{"compound": "gas-phase abstraction Ir(EtCp)(cod) + H → Ir(cyclo[C(CH2CH2)CHCHCHCH])(cod) + H2", "system": "cod: 1,5-cyclooctadiene", "method": "ωB97X-D3(BJ)", "r(C–H) of the reacting bond in the first reactant [Å]": 1.10, "Mayer bond order of the reacting C-H bond in the first reactant": 0.97, "q(Ir) (Hirshfeld, reactant 1) [e]": 0.19, "reaction-centre C charge in the first reactant by Hirshfeld partitioning [e]": -0.12}